Calculated properties

intermetallic ZrTi2 in P6/mmm, (10-10) surface, 12.1 Å thick layer
functional: PET-OMat-S (machine-learned potential)
surface energy: 1.96 J/m2

HfSnS2Se2 in P2/m, sheet, 1 layer
functional: rVV10
electron work function: 5.93 eV

As3 Bi2 Br3 Sb2 in Cm, 2D sheet, 2 ML
functional: PBE+D3(BJ)
mean nearest-neighbour (NN) spacing: 2.715 Å
height difference Δz between the highest and lowest atoms: 18.51 Å
mean interlayer distance: 9.561 Å

RuRh in P4/mmm
functional: PBEsol+D3(BJ)-ATM
average volume per atom: 13.2 Å³ per atom

Hf2W2AlC3 (hafnium tungsten aluminum carbide) in P-3m1, neutral missing Al atom, 48-atom simulation cell, with respect to the elemental phases
functional: SevenNet-0 (machine-learned potential)
formation enthalpy: 1.91 eV

Ag1 F4 H2 Li1 in P2/m
functional: PBE
theoretical E_gap: 2.54 eV

intermetallic ScHf3 in P63/mmc
functional: revPBE
density of electronic states g(E) within roughly 0.4 eV on either side of the Fermi level: 0.898 states/eV per atom

Hf2ZrSe6 (hafnium zirconium selenide) in P-3m1, Ti incorporated on the Zr sublattice, site fraction 1/4
functional: PBE+D3(BJ)
theoretical gap between the highest occupied and lowest unoccupied levels: 0.000 eV

Hf1 S1 Se1 in P-3m1, Bi incorporated on the Hf sublattice (next to 6 Se), site fraction 1/12
functional: PBE+D3(BJ)
theoretical gap between the highest occupied and lowest unoccupied levels: 0.000 eV
theoretical widest band gap in the vicinity of the Fermi level: 0.202 eV

As1 P1 Ru2 in Pmc21
functional: PBE
a: 3.208 Å
unit cell dimension b: 6.472 Å
unit-cell parameter c: 5.675 Å
ρ: 8.684 g/cm^3
mean nearest-neighbour (NN) spacing: 2.325 Å
shortest interatomic distance: 2.258 Å

Ta5NbC6 (tantalum niobium carbide) in C2/m, (100) surface, 14.2 Å thick layer
functional: PBEsol
density of electronic states g(E) within roughly 0.2 eV on either side of the Fermi level: 0.387 states/eV per atom

PtGe4 in P4/nbm, (101) surface, 7.6 Å film
functional: rev-vdW-DF2
density of electronic states g(E) within roughly 0.2 eV on either side of the Fermi level: 0.324 states/eV per atom

Ag2 Ge1 Se6 W1 in R3, neutral antisite W on the Ag sublattice (site 1 of 2), 30-atom simulation cell, with respect to the elemental phases
functional: PBE
remark: doubtful: it includes the strain energy of another functional's geometry
formation enthalpy: 0.40 eV

antiperovskite Ca3NBi
functional: r2SCAN+rVV10
electron effective mass: 0.18 m₀

bismuth sulphide, 2D sheet
functional: rSCAN
ionization potential: 6.14 eV

rhombohedral tungsten(IV) sulfide, 2D sheet, 2 ML
functional: PBE+D3(BJ)
cleavage energy E_cl: 0.58 J/m2